DFT results

RhCu₇ [Fm3̄m, No. 225] was studied in r2SCAN, where its real part of the dielectric function at 633 nm equals -15 and its dielectric loss factor ε″ at 633 nm wavelength equals 23.

Within r2SCAN, Ca₂Pd₄Ga₅ [Fmmm, No. 69] is found to have a real part of the dielectric function at 633 nm of -5.8 and a dielectric loss factor ε″ at 633 nm wavelength of 13.

Sc₂MgAu₄Ga [R3̄m, No. 166] was studied in r2SCAN, where its real part of the dielectric function at 633 nm equals -8.4 and its dielectric loss factor ε″ at 633 nm wavelength equals 11.

Within r2SCAN, Sr₂Pd₃Sn [R3̄m, No. 166] is found to have a real part of the dielectric function at 633 nm of -6.7 and a dielectric loss factor ε″ at 633 nm wavelength of 12.

AuGaCl₅ [C2/c, No. 15] was studied in r²SCAN+rVV10, where its real part of the dielectric function at 633 nm equals 2.4 and its dielectric loss factor ε″ at 633 nm wavelength equals 0.48.

PtAuAl2 [P4mm] was studied in r2SCAN, where its real part of the dielectric function at 633 nm equals -1.4 and its dielectric loss factor ε″ at 633 nm wavelength equals 25.

Mg4NiCu3 [P4/mmm] was studied in r2SCAN, where its real part of the dielectric function at 633 nm equals -14 and its dielectric loss factor ε″ at 633 nm wavelength equals 22.

Zn₃In₃Ga₈ [Immm, No. 71] was studied in r2SCAN, where its real part of the dielectric function at 633 nm equals -47 and its dielectric loss factor ε″ at 633 nm wavelength equals 31.

Y₂Pd₂Sn [Immm, No. 71] was studied in r2SCAN, where its real part of the dielectric function at 633 nm equals -5.1 and its dielectric loss factor ε″ at 633 nm wavelength equals 16.

Within r2SCAN, PdPtCuGa [F4̄3m, No. 216] is found to have a real part of the dielectric function at 633 nm of -6.7 and a dielectric loss factor ε″ at 633 nm wavelength of 13.

Sc₃HfNi₈ [R3m, No. 160] was studied in r2SCAN, where its real part of the dielectric function at 633 nm equals -18 and its dielectric loss factor ε″ at 633 nm wavelength equals 21.

Within r2SCAN, Mg₈In₃Sn₂ [Cmmm, No. 65] is found to have a real part of the dielectric function at 633 nm of 6.3 and a dielectric loss factor ε″ at 633 nm wavelength of 38.

Nb₃Ir [Pm3̄n, No. 223] was studied in r2SCAN, where its real part of the dielectric function at 633 nm equals -5.1 and its dielectric loss factor ε″ at 633 nm wavelength equals 37.

Y₂Pd₄GaGe₃ [P4̄m2, No. 115] was studied in r2SCAN, where its real part of the dielectric function at 633 nm equals -6.6 and its dielectric loss factor ε″ at 633 nm wavelength equals 14.

Within r2SCAN, YPdTl [P-62m] is found to have a real part of the dielectric function at 633 nm of 4.9 and a dielectric loss factor ε″ at 633 nm wavelength of 19.

Within r2SCAN, La₃Ag₂In [P4/mmm, No. 123] is found to have a real part of the dielectric function at 633 nm of -4.0 and a dielectric loss factor ε″ at 633 nm wavelength of 15.